Computed values

Q: What does r²SCAN give for Ca$_{3}$BN$_{3}$ (space group P4/mmm)?
A: The mean electron mass is 0.42 electron masses.